Computed values

Crystal  Symmetry  System  Method  Remark  Theoretical band gap E_g [eV]  measured
InScO3  R3m  -  PBE  -  0.00  -
SbSeI (antimony selenoiodide)  Pnma, orthorhombic  uniaxial [100] strain of +1%  PBE0@PBE  -  2.59  unstrained SbSeI (Pnma): band gap 1.7 eV (single crystal, indirect)
As2YB3N6  P3m1  at 8 GPa  GFN1-xTB (tight binding)  doubtful: it relaxed to a cell whose proportions differ from the given one's by over 8%  0.00  -
ScB5N6  P3m1  on the lattice of AlB5N6  PBEsol  -  1.50  -
InLiO  Pma2, orthorhombic  -  optB88-vdW  -  0.00  -
NbO₈Si₂Y  I4̄, tetragonal  -3.6% isotropic strain within the (001) plane  PBE0  -  5.29  -
C40 chromium disilicide  P6₂22, hexagonal  P = 3 GPa  GW (G₀W₀@PBE)  -  0.51  CrSi2 (P6222) at ambient pressure: band gap 0.3 eV (approximate value)
CaO₄Zn₃  Amm2, orthorhombic  -1% isotropic strain within the (010) plane  mBJ  -  3.17  -
SrGa2Se4  Cccm  -  HSE06@PBE  -  2.73  -
InN₆Sc₄Y  Cm, monoclinic  -  HSE06  -  1.68  -
Ga₅InN₆  R3, rhombohedral  -  PBEsol0  -  3.23  -
ordered Ge₀.₁₈₇₅Si₀.₈₁₂₅  Pm, monoclinic  +1.5% isotropic strain within the (001) plane  r2SCAN+rVV10  -  0.68  -